Computed values

Formula; Space group; Case; Theory; Calculated electronic band gap [eV]
rubidium tetrafluorozincate; I4/mmm; with the lattice vectors of Rb2CdF4; HSE06; 6.30